First-principles data

r2SCAN meta-GGA predicts that the (101) surface of MnOs (space group Pmma) has a surface energy γ of 2.8 J m-2.
r2SCAN meta-GGA gives Th2LiS3 (space group P-3m1, trigonal) a TDDFT absorption depth at 30.4 nm of 32.7 nm, a TDDFT absorption depth at 58.4 nm of 11.7 nm, a reflectance at a wavelength of 30.4 nm from time-dependent density functional theory of 0.81 % and a reflectance at a wavelength of 58.4 nm from time-dependent density functional theory of 7.1 %.
HSE06 hybrid DFT gives MgBeS2 (space group I-42d) an aa component of the lattice thermal conductivity tensor at 300 K (phonon Boltzmann equation, DFT-HSE06) of 26.05 W/mK, a HSE06 phonon thermal conductivity in the b direction at 300 K from Boltzmann transport theory of 26.05 W/mK, a lattice thermal conductivity along the c axis at 300 K (BTE, HSE06) of 21.61 W/mK, a mean free path above which phonons carry half of the heat at 300 K (Boltzmann transport, HSE06) of 101.8 nm, a mean phonon thermal conductivity κph at 300 K for isotopically pure material (Boltzmann transport, HSE06) of 25.46 W/mK and a fraction of the scattering of heat-carrying phonons arising from four-phonon (4ph) processes in an HSE06 Boltzmann transport calculation at 300 K of 5.8 %.
a calculation of effective masses (r²SCAN on HSE06's structure, without spin-orbit coupling) gives ordered CdSe0.875S0.125 (space group F-43m, cubic) an electron density-of-states effective mass of 0.10 m_e, a valence-band DOS effective mass of 2.17 m_e, an average hole effective mass of 0.79 m_e, a minimum energy separation to the next conduction band for states near the CBM of 1.66 eV, a lightest principal electron mass of 0.11 m_e and a maximum directional electron effective mass of 0.11 m_e.
r2SCAN meta-GGA gives GaNdO3 (space group Pnma, orthorhombic) (temperature: 300, carriers: electrons, doping: 19) a best-to-worst-axis S²σ ratio at 300 K from AMSET, at the electron concentration that maximizes the best-axis S²σ of 1.3, a peak n-type ZT at 300 K with an assumed lattice thermal conductivity of 0.10, a conduction-band deformation potential of 10.7 eV, an ε∞ (AMSET input) of 4.5, an εs (AMSET input) of 20.2 and an effective polar phonon energy of 68 meV.
r2SCAN meta-GGA gives ordered Mg0.5Cd0.5Zr (space group P4mm, tetragonal) a K0 of 73 GPa.
HSE06 hybrid DFT gives CuMn3Cl8 (space group C2/m) a computed Eg (direct) of 1.46 eV.
HSE06 hybrid DFT gives Be2Sm2GeO7 (space group P-42_1m, tetragonal) (remark: 4f levels left out) a computed E_gap of 6.3 eV.
r2SCAN meta-GGA predicts that Y3PdO (space group Cmcm) (remark: without scattering by electrons; metallic, and in good metals electrons carry most of the heat; the lattice part leaves out scattering by electrons, so may be too high) has a r2SCAN phonon thermal conductivity in the a direction at 300 K from Boltzmann transport theory of 2.60 W/mK, a lattice thermal cond. κ_latt ∥ b (T = 300 K, r2SCAN, Boltzmann eq.) of 1.69 W/mK, a κL along c at 300 K (r2SCAN-BTE) of 2.01 W/mK, a r2SCAN-BTE orientationally averaged lattice thermal conductivity at 300 K in the isotopically pure limit of 2.11 W/mK and a lattice thermal conductivity along the most conductive direction at 300 K (BTE, r2SCAN) of 2.60 W/mK.
HSE06+D3 gives Al2S3 (space group R-3m, rhombohedral) a volume per atom of 17 Å3/atom.
r2SCAN meta-GGA gives Ta2YN4 (space group Cmcm, orthorhombic) an E_f of -1.6 eV/atom.
r²SCAN+U predicts that AlNiKF6 (space group Imma, orthorhombic) has a shear modulus G of 37 GPa and a Young's modulus of elasticity of 92 GPa.
r²SCAN, Reuss's bound at 300 K gives spinel Ga2ZnO4 a r2SCAN Reuss-averaged bulk modulus at 300 K of 189.9 GPa. In the lab, it shows a bulk modulus of 233 GPa (spinel).
r²SCAN+rVV10 gives ordered Mg0.8Cd0.2Se (space group R3m, rhombohedral) a lattice thermal conductivity along the most conductive direction at 300 K (BTE, r2SCAN) of 10.22 W/mK.
r²SCAN+rVV10 predicts that KAgZrTe3 (space group Cmcm) has a magnetization M of 0.0 Bohr magnetons per atom.
r²SCAN+rVV10 predicts that SrHF3 (space group Pnma, orthorhombic) has a magnetization M of 0.0 Bohr magnetons per atom.